Calculations on the aqueous cleavage of the Hf-O bond of Hf(OH)3-OZr(OH)3 (a cluster model of doped or mixed HfO2) by H2O2 (keeping its O-O bond) (3 further explicit waters, etchant at 1 mol/L, a path on which the metal first binds the new group) with ωB97M-V/C-PCM//B3LYP-D4 (remark: this method missed its lab check; the metal has fewer neighbors than in many solids, so may react far more easily than its film; the metal may hold too few waters; ωB97M-V's barriers on metals are below measured ones; forms with a further bridge, which can be much lower, were left out) yield a free energy of activation ΔG_act (25 °C, max. rise from reactants or any prior minimum) of 59.8 kJ/mol and a decadic logarithm of the Eyring–Polanyi rate per bond in s⁻¹ at 25 °C with etchant at 1 mol dm⁻³ of 2.3. Calculations on the aqueous cleavage of the Si-N bond of Si(SiH3)(NH2)2-NHSiH3 (a cluster model of silicon-rich nitride) by acid hydrolysis with H3O⁺ (1 M etchant, 3 more waters treated explicitly, associative channel, distinct from the lowest-lying path found) with PBE0-D3(BJ)/SMD//B3LYP-D4 (remark: this method missed its lab check; ωB97M-V's Si-N barriers are far below those from measured etch rates) yield a free energy of activation ΔG_act (25 °C, max. rise from reactants or any prior minimum) of 63.8 kJ/mol. Calculations on the aqueous SiH(GeH3)(SiH3)-GeH3 + HF2⁻ reaction (Si–Ge cleavage, SiGe cluster model) (1 M etchant, 3 more waters treated explicitly, associative channel) with LC-ωPBE-D3(BJ)/SMD//B3LYP-D4 (remark: this method missed its lab check; ωB97M-V's barriers for Ge and SiGe are far above those from measured etch rates) yield a free energy of activation ΔG_act (25 °C, max. rise from reactants or any prior minimum) of 114.3 kJ/mol and a decadic logarithm of the Eyring–Polanyi rate per bond in s⁻¹ at 25 °C with etchant at 1 mol dm⁻³ of -7.2. Calculations on the aqueous cleavage of the Si-O bond of Si(OH)3-OH by water (3 further explicit waters, in pure water, associative path) with LC-ωPBE-D3(BJ)/SMD//B3LYP-D4 (remark: this method missed its lab check) yield a free energy of activation ΔG_act (25 °C, max. rise from reactants or any prior minimum) of 92.5 kJ/mol and a log10 of the per-bond transition state theory rate in s⁻¹ at 25 °C in pure H2O of -3.4.